Computed values

At the r²SCAN+rVV10 level, GeO2(110) (rutile, fluorinated, initial terminal F: 5.6 nm⁻², initial bridging F: 5.6 nm⁻², HF adsorbed: 7.5 nm⁻²) (1.07 nm² cell) (remark: a rebuilt layer, which a real surface needn't reach; from a provisional projection; sensitive to the slab's thickness) shows an arithmetic mean of the F-Ge ICOHP over added F atoms bonded to 1 Ge of -7.74 eV and an ICOBI-derived mean bond order of F–Ge bonds formed by added F having 1 Ge in the first coordination shell of 0.66.